First-principles data

Within DFT (PBEsol), the (010) surface of ScC [Pnma] is found to have an E_vac − E_F of 3.62 eV.
Er7Ni2Te2 [Imm2] was studied in r2SCAN+rVV10 (remark: 4f moments left out; the magnetic order is undecided), where its max. atomic moment equals 0.02 μ_B, its μ_0M_s equals 0.02 T and its spin polarization ratio at the Fermi energy (absolute value) equals 8 %.
YPt₃Ge [P4mm] was studied in r2SCAN+rVV10, where its cell volume per atom equals 18.4 A^3/atom.
MgTi₂Si₂ [P4/mbm] was studied in r2SCAN meta-GGA, where its E_form equals -0.50 eV atom⁻¹.
Within r2SCAN+rVV10, against HSE06's band edges, the aluminum interstitial in As₂Te₂S [R-3m] (remark: relaxed again to a volume 8% larger than its try's) is found to have a depth of the deepest CTL from the closest band edge of 0.43 eV.
Sr₃PbO₄ [Pm-3m] was studied in r2SCAN meta-GGA, where its E_form equals -2.52 eV atom⁻¹.
Within r2SCAN meta-GGA, Li4Co3Ti3Nb2O16 [Cm] is found to have a density of 4.47 g/cm^3, an energy above the lowest-energy combination of other phases of 35 meV per atom and a cohesive energy E_c of 5.87 eV atom⁻¹.
Within r2SCAN meta-GGA, SrMg₆Si₂ [C2/m] is found to have a density of 2.25 g/cm^3, an energy above the lowest-energy combination of other phases of 102 meV per atom, a cohesive energy E_c of 2.50 eV atom⁻¹ and a Fermi-level density of states of 0.25 per eV per atom.